{"compound": "rhodium monosilicide (RhSi)", "space_group": "#62", "system": "Ni in solid solution, rich limits set by the pure elements or spontaneous vacancies, ignoring other compounds", "method": "r2SCAN", "remark": "this method missed its lab check", "equilibrium activation energy of diffusion by Rh vacancies, from its most stable site (Rh-rich) [eV]": 5.60, "equilibrium activation energy of diffusion by Si vacancies, from its most stable site (Rh-rich) [eV]": 1.91, "equilibrium activation energy of diffusion by Rh vacancies, from its most stable site (Si-rich) [eV]": 3.91, "equilibrium activation energy of diffusion by Si vacancies, from its most stable site (Si-rich) [eV]": 6.98}
{"compound": "rhodium aluminide (RhAl)", "space_group": "#221", "system": "Ca in solid solution, rich limits set by the pure elements or spontaneous vacancies, ignoring other compounds", "method": "r2SCAN", "remark": "this method missed its lab check; may not be converged with the cell's size; this route is in doubt", "equilibrium activation energy of diffusion by Rh vacancies, from its most stable site (Rh-rich) [eV]": 9.28, "equilibrium activation energy of diffusion by Rh vacancies, from its most stable site (Al-rich) [eV]": 3.93}